First-principles data

## molybdenum (111) surface (bcc) with one chemisorbed or physisorbed nitrogen atom per cell, periodic surface cell of 155 Å²
r2SCAN meta-GGA results
d(Mo–N), mean over bonds between added atoms and substrate: 2.07 Å